First-principles data

Ta2O5 (space group Pmmn), (010) surface, 19.5 Å film by GGA-PBE => electron affinity 4.6 eV; vs experiment: Ta2O5 (phase not stated): electron affinity = 3.2 eV
ordered Hf0.5Zr0.5S2 (space group C2/m), sheet, 2 layers by GGA-PBE => electron affinity 5.3 eV
ordered Sn0.5Ge0.5 (space group R-3m), (11-20) facet, 8.6 Å film, hydrogen-capped by GGA-PBEsol => electron affinity 4.0 eV
HfSnO4, (010) film, about 7 Å thick ({100} on the underlying tetragonal axes) by HSE06@PBE => electron affinity 5.0 eV
ordered Ga0.2Al0.8As (space group R3m), (11-20) facet, 4.1 Å film by GGA-PBE => electron affinity 3.7 eV
SnSi3 (space group P3m1), (11-20) surface, 10.0 Å film, hydrogen-capped by GGA-PBE => electron affinity 3.3 eV
Al3GaP4 (space group Cm), (010) surface, 3.9 Å film by GGA-PBE => electron affinity 3.8 eV
ScAgP2S6 (space group P-31c), sheet, 2 layers by r²SCAN => electron affinity 4.1 eV